Relaxed structures from a DFT study of Ta on Si's site at the Lomer edge dislocation in Si (Fd-3m)

They can include metastable forms and reference structures, such as a clean host or a free molecule. Learned potentials proposed many of the starting structures, and made any amorphous part.

The defect in the dipole's cell (Si559Ta, charge +1), relaxed in r2SCAN:
560
Lattice="19.118 -19.3038 -1.9265 19.1181 19.3038 1.9234 0 0 15.3992" pbc="T T T"
Si 19.193 -17.248 -0.001
Si 21.211 -15.866 -0.002
Si 17.383 -15.84 -0.002
Si 15.892 -11.676 -0.002
Si 19.625 -11.738 -0.002
Si 23.466 -11.733 -0.003
Si 12.126 -11.552 -0.002
Si 25.447 -10.371 -0.002
Si 10.191 -10.293 -0.001
Si 14.051 -10.285 -0.002
Si 17.782 -10.315 -0.002
Si 21.549 -10.344 -0.003
Si 8.275 -6.475 -0.001
Si 12.122 -6.466 -0.001
Si 15.844 -6.282 -0.002
Si 19.541 -6.182 -0.002
Si 23.403 -6.169 -0.003
Si 27.364 -6.047 -0.002
Si 31.28 -6.036 -0.002
Si 10.197 -5.238 -0.001
Si 6.495 -5.023 -0.001
Si 13.906 -5.013 -0.001
Si 17.602 -4.783 -0.002
Si 21.408 -4.798 -0.003
Si 25.306 -4.757 -0.003
Si 33.341 -4.739 -0.002
Si 29.321 -4.577 -0.002
Si 9.021 -1.235 -0.001
Si 11.409 -1.237 0
Si 5.414 -0.766 0
Si 22.771 -0.843 -0.002
Si 1.541 -0.709 0
Si 15.05 -0.726 -0.002
Si 35.904 -0.666 -0.003
Si 26.706 -0.582 -0.003
Si 31.965 -0.546 -0.003
Si 19.184 -0.388 -0.002
Si 18.848 -18.592 1.924
Si 17.575 -14.484 1.923
Si 21.39 -14.496 1.923
Si 19.527 -13.106 1.922
Si 23.391 -13.135 1.922
Si 15.822 -12.99 1.923
Si 10.195 -9.012 1.923
Si 14.057 -8.997 1.921
Si 17.785 -8.976 1.921
Si 21.551 -8.953 1.922
Si 25.451 -8.937 1.923
Si 29.315 -8.93 1.924
Si 8.26 -7.752 1.924
Si 12.128 -7.743 1.923
Si 15.903 -7.605 1.918
Si 19.631 -7.555 1.92
Si 23.473 -7.572 1.922
Si 27.38 -7.49 1.924
Si 10.205 -3.992 1.924
Si 6.593 -3.72 1.923
Si 13.83 -3.705 1.919
Si 17.459 -3.373 1.885
Si 21.237 -3.432 1.929
Si 25.212 -3.383 1.942
Si 33.47 -3.342 1.923
Si 29.332 -3.118 1.924
Si 8.518 -2.475 1.92
Si 11.896 -2.476 1.924
Si 4.992 -2.1 1.925
Si 15.43 -2.077 1.914
Si 35.573 -2.019 1.922
Si 19.291 -1.945 1.869
Si 27.085 -1.915 1.932
Si 31.575 -1.895 1.924
Si 7.934 1.895 1.924
Si 12.44 1.896 1.923
Si 3.934 2.022 1.925
Si 16.418 2.032 1.922
Si 24.092 2.036 1.901
Si 34.512 2.102 1.922
Si 27.602 2.461 1.921
Si 30.987 2.48 1.922
Si 10.186 3.111 1.923
Si 6.039 3.343 1.924
Si 14.32 3.356 1.927
Si 22.06 3.371 1.857
Si 25.669 3.7 1.911
Si 32.913 3.725 1.922
Si 29.289 3.988 1.922
Si 8.255 7.482 1.924
Si 12.125 7.485 1.925
Si 16.023 7.587 1.928
Si 19.872 7.568 1.927
Si 23.6 7.613 1.923
Si 27.375 7.742 1.922
Si 10.19 8.926 1.924
Si 14.045 8.946 1.925
Si 17.948 8.962 1.926
Si 21.719 8.985 1.923
Si 25.449 9 1.924
Si 23.684 12.994 1.923
Si 16.114 13.139 1.924
Si 19.978 13.11 1.924
Si 18.115 14.499 1.924
Si 21.931 14.488 1.924
Si 23.126 -2.085 1.96
Si 18.185 3.527 1.967
Si 20.086 2.058 2.057
Si 19.197 -17.248 3.848
Si 21.213 -15.866 3.848
Si 17.388 -15.84 3.848
Si 15.891 -11.676 3.847
Si 19.625 -11.738 3.847
Si 23.466 -11.733 3.847
Si 12.126 -11.552 3.846
Si 25.447 -10.372 3.848
Si 14.051 -10.284 3.845
Si 17.781 -10.314 3.846
Si 21.549 -10.345 3.847
Si 12.122 -6.466 3.846
Si 15.851 -6.272 3.83
Si 19.533 -6.186 3.845
Si 23.404 -6.173 3.849
Si 31.279 -6.033 3.848
Si 10.195 -5.242 3.849
Si 6.496 -5.024 3.848
Si 13.907 -5.012 3.842
Si 17.61 -4.764 3.817
Si 21.405 -4.811 3.849
Si 33.341 -4.739 3.849
Si 9.005 -1.244 3.848
Si 11.387 -1.245 3.849
Si 5.411 -0.766 3.85
Si 14.979 -0.76 3.845
Si 1.54 -0.709 3.85
Si 18.844 -0.707 3.845
Si 22.738 -0.69 3.849
Si 35.903 -0.665 3.847
Si 26.675 -0.556 3.848
Si 31.962 -0.543 3.848
Si 7.545 0.544 3.849
Si 12.841 0.547 3.848
Si 3.603 0.668 3.85
Si 16.78 0.68 3.847
Si 34.095 0.768 3.847
Si 30.502 1.245 3.848
Si 10.186 4.571 3.849
Si 6.165 4.74 3.849
Si 21.885 4.752 3.827
Si 25.592 5.002 3.84
Si 33.011 5.026 3.847
Si 29.306 5.237 3.846
Si 8.226 6.035 3.849
Si 19.964 6.191 3.845
Si 23.646 6.262 3.822
Si 27.377 6.459 3.842
Si 31.228 6.475 3.845
Si 21.723 10.321 3.848
Si 25.453 10.288 3.847
Si 16.037 11.737 3.85
Si 19.879 11.743 3.849
Si 23.614 11.68 3.847
Si 22.122 15.843 3.849
Si 18.296 15.869 3.849
Si 20.313 17.251 3.848
Si 8.273 -6.481 3.852
Si 27.367 -6.051 3.855
Si 25.311 -4.768 3.863
Si 29.319 -4.576 3.85
Si 20.667 0.692 3.91
Si 24.535 0.747 3.855
Si 28.12 1.243 3.851
Si 14.202 4.748 3.855
Si 18.063 4.862 3.891
Si 12.143 6.039 3.851
Si 16.071 6.202 3.864
Si 14.054 10.377 3.851
Si 17.955 10.352 3.851
Si 12.129 11.824 3.85
Si 18.849 -18.592 5.773
Si 17.576 -14.483 5.773
Si 21.391 -14.495 5.773
Si 19.528 -13.104 5.773
Si 23.392 -13.136 5.772
Si 15.824 -12.988 5.773
Si 10.191 -9.016 5.772
Si 14.059 -8.992 5.766
Si 17.781 -8.977 5.771
Si 21.549 -8.954 5.771
Si 25.45 -8.939 5.773
Si 29.315 -8.931 5.775
Si 8.25 -7.766 5.773
Si 12.125 -7.744 5.77
Si 15.905 -7.597 5.76
Si 19.626 -7.557 5.77
Si 23.47 -7.574 5.773
Si 27.381 -7.494 5.777
Si 10.194 -3.995 5.773
Si 6.585 -3.723 5.774
Si 13.808 -3.718 5.772
Si 17.39 -3.451 5.767
Si 21.217 -3.441 5.772
Si 25.173 -3.353 5.774
Si 33.466 -3.34 5.773
Si 29.319 -3.112 5.773
Si 8.507 -2.478 5.773
Si 11.883 -2.479 5.774
Si 4.988 -2.1 5.774
Si 15.402 -2.092 5.771
Si 19.202 -2.051 5.774
Si 23.063 -2.035 5.779
Si 35.57 -2.018 5.772
Si 27.064 -1.902 5.775
Si 31.57 -1.893 5.773
Si 7.936 1.894 5.774
Si 12.443 1.895 5.774
Si 3.936 2.021 5.774
Si 16.44 2.025 5.775
Si 20.3 2.059 5.803
Si 24.108 2.089 5.775
Si 34.52 2.102 5.772
Si 27.624 2.478 5.774
Si 31 2.479 5.772
Si 10.188 3.11 5.774
Si 6.041 3.342 5.774
Si 14.334 3.345 5.775
Si 18.275 3.444 5.78
Si 22.117 3.443 5.781
Si 25.699 3.716 5.774
Si 32.922 3.725 5.772
Si 29.312 3.995 5.774
Si 8.254 7.481 5.774
Si 12.125 7.486 5.776
Si 16.02 7.593 5.786
Si 19.881 7.562 5.773
Si 23.591 7.593 5.755
Si 27.373 7.737 5.767
Si 10.19 8.926 5.775
Si 14.043 8.949 5.78
Si 17.953 8.957 5.772
Si 21.723 8.982 5.771
Si 25.44 8.987 5.761
Si 29.306 9.007 5.769
Si 23.685 12.992 5.773
Si 16.115 13.138 5.775
Si 19.979 13.109 5.774
Si 18.116 14.499 5.774
Si 21.932 14.486 5.774
Si 19.196 -17.248 7.698
Si 21.213 -15.866 7.697
Si 17.388 -15.84 7.698
Si 15.891 -11.674 7.699
Si 19.623 -11.736 7.698
Si 23.465 -11.733 7.697
Si 12.132 -11.544 7.7
Si 25.447 -10.373 7.697
Si 10.19 -10.293 7.702
Si 14.058 -10.272 7.699
Si 17.78 -10.311 7.698
Si 21.547 -10.344 7.697
Si 8.268 -6.483 7.695
Si 12.115 -6.471 7.697
Si 15.83 -6.301 7.698
Si 19.528 -6.193 7.697
Si 23.398 -6.171 7.697
Si 27.356 -6.041 7.697
Si 31.275 -6.031 7.698
Si 10.189 -5.244 7.696
Si 6.492 -5.025 7.699
Si 13.899 -5.02 7.698
Si 17.582 -4.807 7.697
Si 21.395 -4.81 7.697
Si 25.293 -4.749 7.697
Si 33.338 -4.738 7.697
Si 29.314 -4.573 7.698
Si 9.002 -1.245 7.698
Si 11.383 -1.246 7.699
Si 5.41 -0.766 7.699
Si 14.973 -0.763 7.698
Si 1.54 -0.709 7.699
Si 18.844 -0.71 7.698
Si 22.728 -0.676 7.698
Si 35.904 -0.665 7.697
Si 26.671 -0.55 7.697
Si 31.963 -0.543 7.697
Si 7.544 0.544 7.699
Si 12.838 0.545 7.699
Si 3.603 0.668 7.699
Si 16.78 0.67 7.698
Si 20.658 0.695 7.698
Si 24.536 0.754 7.698
Si 34.097 0.769 7.697
Si 28.124 1.243 7.697
Si 30.505 1.246 7.698
Si 10.189 4.571 7.699
Si 6.166 4.74 7.699
Si 14.211 4.743 7.699
Si 18.102 4.817 7.698
Si 21.924 4.821 7.698
Si 25.606 5.02 7.698
Si 33.015 5.027 7.697
Si 29.316 5.243 7.698
Si 8.228 6.034 7.699
Si 12.149 6.036 7.698
Si 16.097 6.176 7.699
Si 19.972 6.196 7.698
Si 23.678 6.306 7.698
Si 27.39 6.469 7.698
Si 31.236 6.482 7.699
Si 17.959 10.347 7.699
Si 21.726 10.317 7.698
Si 25.441 10.265 7.697
Si 14.05 10.384 7.699
Si 16.039 11.735 7.699
Si 19.881 11.74 7.698
Si 23.616 11.677 7.697
Si 12.126 11.828 7.7
Si 22.119 15.843 7.698
Si 18.293 15.87 7.699
Si 20.31 17.251 7.698
Si 18.848 -18.592 9.623
Si 17.574 -14.483 9.623
Si 21.39 -14.495 9.622
Si 19.527 -13.104 9.623
Si 23.391 -13.136 9.622
Si 15.822 -12.988 9.624
Si 10.196 -9.01 9.626
Si 14.061 -8.99 9.631
Si 17.782 -8.977 9.625
Si 21.549 -8.954 9.623
Si 25.45 -8.939 9.621
Si 29.316 -8.932 9.619
Si 8.261 -7.751 9.625
Si 12.129 -7.741 9.627
Si 15.907 -7.596 9.637
Si 19.627 -7.556 9.625
Si 23.471 -7.574 9.62
Si 27.382 -7.494 9.617
Si 10.192 -3.997 9.622
Si 6.585 -3.723 9.624
Si 13.807 -3.719 9.624
Si 17.39 -3.451 9.627
Si 21.216 -3.441 9.622
Si 25.173 -3.353 9.62
Si 33.466 -3.341 9.622
Si 29.319 -3.112 9.622
Si 8.507 -2.478 9.624
Si 11.882 -2.481 9.623
Si 4.988 -2.1 9.624
Si 15.401 -2.092 9.624
Si 19.202 -2.051 9.621
Si 23.063 -2.035 9.616
Si 35.57 -2.019 9.621
Si 27.064 -1.902 9.62
Si 31.57 -1.894 9.621
Si 7.936 1.894 9.623
Si 12.443 1.895 9.623
Si 3.936 2.021 9.624
Si 16.44 2.025 9.621
Si 20.3 2.059 9.593
Si 24.108 2.088 9.621
Si 34.52 2.102 9.621
Si 27.624 2.478 9.62
Si 31 2.48 9.623
Si 10.188 3.11 9.623
Si 6.041 3.342 9.623
Si 14.334 3.346 9.622
Si 18.275 3.444 9.617
Si 22.117 3.443 9.616
Si 25.698 3.716 9.622
Si 32.922 3.725 9.622
Si 29.312 3.995 9.622
Si 8.255 7.48 9.623
Si 12.127 7.484 9.622
Si 16.02 7.592 9.612
Si 19.881 7.562 9.623
Si 23.593 7.594 9.64
Si 27.375 7.739 9.627
Si 10.193 8.922 9.623
Si 14.044 8.948 9.618
Si 17.953 8.957 9.625
Si 21.724 8.982 9.625
Si 25.442 8.988 9.634
Si 23.682 12.991 9.622
Si 16.113 13.139 9.623
Si 19.978 13.109 9.623
Si 18.114 14.499 9.623
Si 21.93 14.486 9.623
Si 19.193 -17.248 11.548
Si 21.211 -15.866 11.547
Si 17.383 -15.84 11.547
Si 15.892 -11.675 11.549
Si 19.625 -11.738 11.548
Si 23.466 -11.733 11.547
Si 12.127 -11.551 11.55
Si 25.447 -10.371 11.547
Si 10.191 -10.293 11.55
Si 17.782 -10.313 11.55
Si 21.549 -10.345 11.547
Si 23.405 -6.174 11.545
Si 27.367 -6.052 11.539
Si 31.28 -6.035 11.545
Si 21.405 -4.811 11.546
Si 25.311 -4.768 11.531
Si 33.34 -4.739 11.546
Si 29.32 -4.577 11.543
Si 9.006 -1.244 11.549
Si 11.387 -1.246 11.548
Si 5.411 -0.766 11.549
Si 1.54 -0.709 11.549
Si 22.738 -0.691 11.546
Si 35.904 -0.665 11.546
Si 26.675 -0.556 11.546
Si 31.962 -0.543 11.546
Si 7.546 0.544 11.549
Si 12.841 0.547 11.549
Si 3.604 0.668 11.549
Si 16.78 0.68 11.549
Si 20.667 0.692 11.486
Si 24.534 0.747 11.541
Si 34.096 0.768 11.546
Si 28.12 1.242 11.544
Si 30.502 1.244 11.547
Si 10.187 4.571 11.548
Si 6.164 4.74 11.548
Si 14.203 4.747 11.543
Si 18.064 4.862 11.505
Si 33.012 5.027 11.547
Si 29.308 5.239 11.548
Si 8.226 6.034 11.549
Si 12.144 6.038 11.547
Si 16.071 6.202 11.533
Si 31.23 6.479 11.547
Si 21.724 10.321 11.548
Si 25.453 10.288 11.549
Si 14.054 10.377 11.546
Si 17.955 10.351 11.547
Si 16.036 11.737 11.548
Si 19.879 11.743 11.548
Si 23.614 11.681 11.549
Si 12.129 11.823 11.547
Si 22.119 15.843 11.548
Si 18.293 15.869 11.548
Si 20.31 17.251 11.548
Si 14.052 -10.284 11.551
Si 8.275 -6.475 11.551
Si 12.124 -6.464 11.552
Si 15.852 -6.272 11.566
Si 19.534 -6.186 11.55
Si 10.197 -5.238 11.551
Si 6.496 -5.022 11.551
Si 13.908 -5.01 11.555
Si 17.611 -4.764 11.578
Si 14.978 -0.76 11.55
Si 18.844 -0.707 11.55
Si 21.885 4.753 11.569
Si 25.593 5.003 11.555
Si 19.964 6.191 11.551
Si 23.647 6.263 11.573
Si 27.378 6.461 11.553
Si 20.087 2.058 13.34
Si 23.126 -2.085 13.435
Si 18.185 3.527 13.429
Si 18.849 -18.592 13.473
Si 17.574 -14.484 13.473
Si 21.39 -14.496 13.472
Si 19.527 -13.106 13.472
Si 23.391 -13.136 13.472
Si 15.822 -12.99 13.473
Si 10.194 -9.011 13.474
Si 14.057 -8.996 13.474
Si 17.785 -8.976 13.474
Si 21.551 -8.953 13.472
Si 25.451 -8.937 13.472
Si 29.315 -8.93 13.471
Si 8.259 -7.753 13.474
Si 12.127 -7.743 13.474
Si 15.903 -7.605 13.478
Si 19.631 -7.554 13.474
Si 23.473 -7.572 13.472
Si 27.381 -7.49 13.47
Si 10.207 -3.989 13.475
Si 6.593 -3.719 13.476
Si 13.831 -3.704 13.479
Si 17.459 -3.373 13.51
Si 21.237 -3.432 13.465
Si 25.211 -3.383 13.453
Si 33.47 -3.342 13.472
Si 29.332 -3.119 13.47
Si 8.518 -2.474 13.477
Si 11.898 -2.473 13.474
Si 4.992 -2.099 13.475
Si 15.431 -2.076 13.481
Si 35.573 -2.019 13.471
Si 19.291 -1.945 13.525
Si 27.085 -1.916 13.462
Si 31.575 -1.895 13.471
Si 7.934 1.895 13.473
Si 12.44 1.895 13.475
Si 3.934 2.021 13.474
Si 16.418 2.032 13.474
Si 24.092 2.037 13.494
Si 34.512 2.102 13.471
Si 27.603 2.462 13.472
Si 30.988 2.48 13.473
Si 10.186 3.11 13.474
Si 6.039 3.343 13.473
Si 14.32 3.355 13.471
Si 22.06 3.372 13.539
Si 25.669 3.701 13.484
Si 32.913 3.726 13.472
Si 29.29 3.989 13.472
Si 8.254 7.482 13.473
Si 12.125 7.485 13.472
Si 16.023 7.587 13.469
Si 19.872 7.568 13.469
Si 23.6 7.613 13.472
Si 27.375 7.743 13.473
Si 10.19 8.926 13.472
Si 14.045 8.945 13.472
Si 17.948 8.962 13.472
Si 21.719 8.985 13.473
Si 25.449 9 13.472
Si 23.684 12.995 13.474
Si 16.114 13.139 13.473
Si 19.978 13.11 13.473
Si 18.115 14.499 13.473
Si 21.931 14.488 13.473
Si 7.549 0.544 15.399
Si 12.874 0.553 15.399
Si 3.605 0.668 15.399
Si 16.88 0.715 15.398
Si 24.537 0.677 15.397
Si 34.096 0.767 15.396
Ta 21.209 1.239 15.399
Si 28.124 1.235 15.396
Si 30.506 1.242 15.397
Si 10.186 4.572 15.398
Si 6.165 4.74 15.398
Si 14.203 4.748 15.398
Si 18.079 4.84 15.398
Si 21.901 4.821 15.398
Si 25.598 5.015 15.397
Si 33.012 5.026 15.397
Si 29.306 5.236 15.397
Si 8.226 6.035 15.398
Si 12.143 6.04 15.398
Si 16.08 6.192 15.398
Si 19.954 6.207 15.398
Si 23.672 6.303 15.397
Si 27.385 6.467 15.397
Si 31.228 6.474 15.396
Si 21.722 10.322 15.398
Si 25.451 10.286 15.398
Si 14.054 10.377 15.398
Si 17.955 10.351 15.398
Si 16.036 11.737 15.398
Si 19.878 11.744 15.398
Si 23.614 11.681 15.398
Si 12.129 11.824 15.398
Si 22.122 15.844 15.398
Si 18.296 15.869 15.398
Si 20.312 17.251 15.398
